First-principles data

| Crystal | Symmetry | Functional | Result |
|---|---|---|---|
| Zr₃Mn₂Ga₆ | Pmmn | r2SCAN | elongation of the Wulff shape 1.03; ECS flatness 1.057; proportion of the equilibrium particle surface occupied by the dominant facet type 22 %; Wulff-averaged surface energy 1.59 J/m^2; 5 nm particle formation energy -0.333 eV/atom; sphericity of the equilibrium crystal shape 0.96 |
| LaY₇O₁₂ | C2/c | r2SCAN | elongation of the Wulff shape 1.001; ECS flatness 1; proportion of the equilibrium particle surface occupied by the dominant facet type 50 %; Wulff-averaged surface energy 1.00 J/m^2; 5 nm particle formation energy -3.699 eV/atom; sphericity of the equilibrium crystal shape 0.85 |
| Ca2SnO4 | Pbam | r2SCAN | elongation of the Wulff shape 1.43; ECS flatness 1.053; proportion of the equilibrium particle surface occupied by the dominant facet type 38 %; Wulff-averaged surface energy 1.17 J/m^2; 5 nm particle formation energy -2.606 eV/atom; sphericity of the equilibrium crystal shape 0.90 |
| Nb₂NiS₅ | Cmcm | r2SCAN+rVV10 | elongation of the Wulff shape 1.27; ECS flatness 3.67; proportion of the equilibrium particle surface occupied by the dominant facet type 61 %; Wulff-averaged surface energy 0.36 J/m^2; 5 nm particle formation energy -0.962 eV/atom; sphericity of the equilibrium crystal shape 0.68 |
| Ca₂Ge₇O₁₆ | P4̄b2 | r2SCAN | elongation of the Wulff shape 1; ECS flatness 1.18; proportion of the equilibrium particle surface occupied by the dominant facet type 66 %; Wulff-averaged surface energy 1.10 J/m^2; 5 nm particle formation energy -2.006 eV/atom; sphericity of the equilibrium crystal shape 0.91 |
| Ti₁₀CoSnSb₄ | I422 | r2SCAN | elongation of the Wulff shape 1; ECS flatness 1.019; proportion of the equilibrium particle surface occupied by the dominant facet type 31 %; Wulff-averaged surface energy 1.49 J/m^2; 5 nm particle formation energy -0.305 eV/atom; sphericity of the equilibrium crystal shape 0.98 |
| Ta₃In | P4/mmm | r2SCAN | elongation of the Wulff shape 1; ECS flatness 1.161; proportion of the equilibrium particle surface occupied by the dominant facet type 27 %; Wulff-averaged surface energy 2.13 J/m^2; 5 nm particle formation energy 0.315 eV/atom; sphericity of the equilibrium crystal shape 0.94 |
| Sc₂Ir₅SiB₂ | P4/mbm | r2SCAN | elongation of the Wulff shape 1; ECS flatness 1.14; Wulff-averaged surface energy 2.08 J/m^2; 5 nm particle formation energy -0.711 eV/atom; sphericity of the equilibrium crystal shape 0.95; {001} Wulff area fraction 0.0 % |
| ScHf₂Sb | Cmcm | r2SCAN | elongation of the Wulff shape 1; ECS flatness 1.5; proportion of the equilibrium particle surface occupied by the dominant facet type 40.4 %; Wulff-averaged surface energy 1.31 J/m^2; 5 nm particle formation energy -0.350 eV/atom; sphericity of the equilibrium crystal shape 0.89 |
| Ga4Bi3As | P-43m | r2SCAN+rVV10 | elongation of the Wulff shape 1; ECS flatness 1; proportion of the equilibrium particle surface occupied by the dominant facet type 93 %; Wulff-averaged surface energy 0.544 J/m^2; 5 nm particle formation energy 0.066 eV/atom; sphericity of the equilibrium crystal shape 0.92 |
| Ag₂HgSiSe₄ | I4̄ | r2SCAN+rVV10 | elongation of the Wulff shape 1.19; ECS flatness 1; proportion of the equilibrium particle surface occupied by the dominant facet type 70 %; Wulff-averaged surface energy 0.39 J/m^2; 5 nm particle formation energy -0.216 eV/atom; sphericity of the equilibrium crystal shape 0.92 |
| ordered Ba₀.₂Sr₀.₈O | C2/m | r2SCAN+U | elongation of the Wulff shape 1.01; ECS flatness 1; proportion of the equilibrium particle surface occupied by the dominant facet type 67 %; Wulff-averaged surface energy 0.55 J/m^2; 5 nm particle formation energy -2.897 eV/atom; sphericity of the equilibrium crystal shape 0.806 |